## Si-site C substitution at the coincidence interface joining tetragonal MoSi2(110) to TiN(001), one solute atom per 1.06 nm², matched at 6:12 surface cells, rotated by 1.7°, TiN strained by 2.7% and -3.8%
RPBE results
remark: not checked against measurements; an idealized interface, with no sites tried inside the TiN
segregation energy at the most stable site, relative to a substitutional site in bulk MoSi2 (negative = favorable segregation): -2.04 eV